Computed values

Q: What does PET-OMAD-S+D3(BJ) (machine-learned potential) give for Hg2CdBeTe4 in P-42m?
A: The atomic volume is 29.7 Å³ per atom.

Q: What does MACE-MPA-0 (machine-learned potential) give for SrNiH6 in R-3m?
A: The c44 is 24.23 GPa, the ν (Hill average) is 0.269, the polycrystalline longitudinal sound velocity is 4.816 km s⁻¹, the speed of sound (shear waves, polycrystal) is 2.708 km s⁻¹ and the Debye characteristic temperature from elastic data is 422.6 K.

Q: What does r²SCAN+rVV10 give for L12 Pt3Mn ((110) plane strained biaxially by +1.6%, remaining dimensions unchanged)?
A: The DOS within ~0.2 eV of EF is 0.751 states/eV per atom, the mean Fermi velocity ⟨vF⟩ is 4.570 10⁵ m/s, the spin polarization near EF is 19.23 % and the largest single-site spin moment (m_max) is 4.083 μB.
In experiments on unstrained Pt3Mn (Pm-3m), the ordered moment is 3.6 μB (for Mn).

Task: estimate the HSE06 result for Nb2Ti2C3 in I4/mmm.
Answer: theoretical bandgap energy 0.00 eV

Q: What does HSE06 give for TaAgZn2 in P4mm?
A: The ΔHf is 0.05 eV/atom.

Task: estimate the PBEsol result for Ba2SnGe in Amm2 (+1.5% biaxial strain in the (001) plane).
Answer: atomic volume 35.6 Å³ per atom

Q: What does r²SCAN+D3(BJ)-ATM give for NaNCO in R-3?
A: The atomic volume is 17.4 Å³ per atom.

Q: What does PBEsol+D3(BJ) give for Al3GaN4 in Amm2?
A: The atomic volume is 10.5 Å³ per atom.

Q: What does optB86b-vdW give for GaMnSi in I4/mmm?
A: The DOS within ~0.2 eV of EF is 0.650 states/eV per atom.

Q: What does r²SCAN+D3(BJ) give for Sc3S4 in I4/mmm (-1.6% biaxial strain in the (100) plane)?
A: The atomic volume is 18.8 Å³ per atom.

Q: What does mBEEF give for Sn2SSe in Cm (remark: doubtful: the cell's symmetry or starting geometry may have kept it from a lower structure)?
A: The atomic volume is 26.6 Å³ per atom.

Q: What does PET-MAD-S 1.6 (machine-learned potential) give for SnZnBeSiP4 in I-4?
A: The bulk modulus B0 is 79 GPa.